* amorphous Ga-Zn-O with Ga:Zn = 1:1, O atom (bonded to 2 Ga and 1 Zn; 3.61 Å from the defect) at interstitial H (charge -1; as a hydroxyl; nearest metals Ga at 2.4 Å, Zn at 2.5 Å, Zn at 2.5 Å, Ga at 2.8 Å and Ga at 3.0 Å): LAK on r2SCAN geometries (remark: such values missed their lab check; a learned potential made the glass; metals trap two of the electrons) ¹⁷O NMR quadrupolar coupling parameter C_Q 3.98 MHz
* R3m InGaZnO<sub>4</sub> with 11.1% of the Zn atoms replaced by Sr (1.4×10²¹ cm⁻³), layered Ga/Zn ordering, periodically repeated neutral impurities, r2SCAN lattice of the pure host crystal, spin-orbit coupling not included: LAK on r2SCAN geometries (remark: not checked against measurements) ratio of free-carrier concentration in the host bands to dopant concentration 0.00
* pre-fluorinated wurtzite ZnO(10-10) (rearranged, F-bearing) that has lost 4.5 O/nm² and gained 2 F in place of each lost atom, reaction O(surface) + F2(g) → 2 F(surface) + 1/2 O2(g), 1.34 nm² supercell: RPBE//r2SCAN+rVV10 (remark: not checked against measurements; a rebuilt layer, which a real surface needn't reach) mean reaction energy between zero coverage and this coverage -3.29 eV
* near-interface Ga dangling bond (three N neighbours) with an extra O, Al<sub>2</sub>O<sub>3</sub> on Al<sub>0.25</sub>Ga<sub>0.75</sub>N(0001), distance from interface 1 0.8 Å, within Al<sub>0.25</sub>Ga<sub>0.75</sub>N, (0001) Ga-face in contact with Al<sub>2</sub>O<sub>3</sub>: HSE06 (remark: one site in one model; the passivant also bonds to other atoms; this method missed its lab check) isotropic hyperfine coupling constant A<sub>iso</sub> of the 17O nucleus with the most spin density, charge state 0 -59.4 MHz
* aqueous Sn(OH)-OSnOH + H<sub>2</sub>O<sub>2</sub> reaction (Sn–O cleaved, etchant O–O bond preserved, SnO cluster model), extra explicit waters: 3, etchant: 1 M, path: new group binds to the metal first: ωB97M-V/SMD//B3LYP-D4 (remark: this method missed its lab check; the metal has fewer neighbors than in many solids, so may react far more easily than its film; the metal may hold too few waters; ωB97M-V's barriers on metals are below measured ones; forms with a further bridge, which can be much lower, were left out) ΔG‡ at 25 °C (maximum rise in G from the reactants or any prior minimum) 38.1 kJ/mol, log10 of the Eyring rate constant per bond (s⁻¹) at 25 °C and 1 M etchant 6.1
* amorphous indium gallium zinc oxide with an atomic ratio of In:Ga:Zn = 2:3:1, Ga atom (neighbours O at 1.83, 1.86 and 1.89 Å; H at 1.62 Å; nearest metal Ga at 2.81 Å; 1.62 Å from the defect) at an O vacancy with one H 3.4 Å away (charge -1; as H on metal; the missing O was bonded to 2 In, 1 Ga and 1 Zn; the metals nearest to the vacant site are In at 1.5 Å, In at 1.8 Å, In at 2.6 Å, In at 2.8 Å and Ga at 3.4 Å): HSE06 on r2SCAN geometries (remark: such values missed their lab check; a learned potential made the glass; metals trap two of the electrons, and in HSE06 such forms are almost never as stable as charge +1) ⁷¹Ga quadrupolar coupling constant C_Q 15.7 MHz, η<sub>Q</sub> 0.82
* HfO<sub>2</sub>(-111) (monoclinic, hydroxylated, 2.3 terminal OH + 2.3 bridging OH + 2.3 H<sub>2</sub>O per nm²), C atom (bonded to 2 H, O and C) of intact adsorbed EtOH, surface coverage 0.76 nm⁻²: r2SCAN+rVV10 d_C-H 1.09 Å, d_C-O 1.44 Å, bond distance R(C–C) 1.51 Å, perpendicular height above the outermost heavy atom of the adsorbate-free substrate 1.5 Å
* cubic BAs [F-43m], C on As's site next to C on As's site, charge 0, Cs symmetry, local vibrational mode: the 12th highest of 12 found about its light atoms, in a phonon gap: r2SCAN (remark: its lab check passed, but had no case like this; the structure may be metastable in r2SCAN; a nearby empty level may soften the modes too much; further local modes may be missing) harmonic vibrational wavenumber 370 cm^-1, harmonic wavenumber for ¹²C → ¹³C isotopic substitution at both C sites of the defect 366 cm^-1, harmonic local vibrational mode (LVM) frequency with B-10 instead of B-11 at a site 1.59 Å away from the defect's C atom 377 cm^-1
* clean β-Si<sub>3</sub>N<sub>4</sub>(10-10) surface, surface N atom (bonded to N and 2 Si; 0.1 Å below the adsorbate-free surface's top heavy atom; one of 2 alike) beside intact adsorbed O3, surface coverage 0.76 nm⁻²: r2SCAN ΔSCF on r2SCAN+rVV10 geometries (remark: its lab check passed, but had no case like this; a bond of the surface opens) initial-state component of the N 1s binding energy shift with respect to the substrate line 0.78 eV
* amorphous In-Ga-Zn oxide (In:Ga:Zn = 1:3:6), O atom (bonded to 1 In, 1 Ga and 2 Zn; to 1 Ga and 2 Zn without the defect; 3.55 Å from the defect) at interstitial H (charge -1; as a hydroxyl; nearest metals Zn at 2.5 Å, Ga at 2.5 Å, Zn at 2.5 Å, Ga at 2.7 Å and Zn at 3.0 Å): LAK on r2SCAN geometries (remark: such values missed their lab check; a learned potential made the glass; metals trap two of the electrons, and in HSE06 such forms are almost never as stable as charge +1; includes a lasting rearrangement of the glass) ¹⁷O NMR quadrupolar coupling parameter C_Q -2.28 MHz
* cubic gallium(III) arsenide, chromium replacing gallium (Cr<sub>Ga</sub>), charge 0, spin 3/2, about C3v symmetry, nucleus: Ga with 4 As at 2.44 to 2.45 Å, 4.1 Å from the atom with the most spin, mean of 3 alike: DD-PBE0 on HSE06 geometries (remark: the isotropic part lacks core polarization) A<sub>iso</sub>(⁶⁹Ga) 48.3 MHz, anisotropic part (A∥ − a<sub>iso</sub>)/2 of the ⁶⁹Ga hyperfine interaction 1.54 MHz
* ZrO<sub>2</sub> (amorphous), one triplet O2 molecule, most favorable site in one cell, center to nearest glass atom 2.26 Å before insertion, shortest contact after insertion 2.31 Å for O–O: r2SCAN on r2SCAN+rVV10 geometries (remark: not checked against measurements; a learned potential made the glass; the search can miss sites where the gas takes an electron or reacts) E(host + dissolved gas) − E(host) − E(free gas) 0.97 eV
* Al(hfac)(CH3)2 adsorbed on Al/Cu-terminated θ-CuAl2(101), hfac: hexafluoroacetylacetonate: optB88-vdW//rev-vdW-DF2 (remark: the same calculation in rev-vdW-DF2 missed its lab check; some starts fell apart, so it may be short-lived) adsorption energy E<sub>ads</sub> (negative = bound) -1.98 eV, E<sub>form</sub> (ref. Al(s), CH<sub>4</sub>(g), H<sub>2</sub>O(g), HF(g), H<sub>2</sub>(g)) 6.68 eV
* Sn at the coincidence interface of Cu(111) with two sheets of 2H-MoS2, interfacial solute density of one atom per 1.04 nm², 19:12 surface cells in coincidence at 6.6°, MoS<sub>2</sub> side strained by -0.2% and -0.2%: rev-vdW-DF2 (remark: the same calculation in r2SCAN missed its lab check; an idealized interface, with no sites tried inside the MoS2; includes a transfer of charge that parted faces wouldn't have) solute-induced change in the work of separation per solute atom in the Rice-Wang model, solute on the MoS<sub>2</sub> side after fracture (negative = embrittling) 1.74 eV
* Mn(C<sub>2</sub>HO<sub>4</sub>)(H<sub>2</sub>O)<sub>4</sub>⁺ (aq), octahedral, sextet, ligand bound by 2 carboxyl O, protonated at carboxyl O; ligand, in any protonation state: oxalate: B3LYP-D4/C-PCM with 12 explicit outer waters d<sub>av</sub>(Mn–O_carboxyl) 2.284 Å, mean Mn–O(aqua) distance 2.191 Å, number of H-bonds donated to outer-shell waters 8, count of accepted hydrogen bonds from outer-sphere water 3
* α-cristobalite SiO<sub>2</sub>(101) surface with 4.9 single silanol groups per nm², band of the O-H stretch of weakly hydrogen-bonded OH bonded to Si (2 modes per cell) at the reacting site before the step Zn-O-H* + HfCl4 → Zn-O-HfCl3* + HCl (earlier: ZnMe2 binds at O-H and loses Me as CH4, then H2O replaces the grafted group's Me with OH, releasing CH4), 1.6 nm² surface cell: r2SCAN+rVV10 (remark: such values missed their lab check in r2SCAN+rVV10; rough for a hydrogen-bonded group) anharmonic frequency (Morse estimate) 3493 cm^-1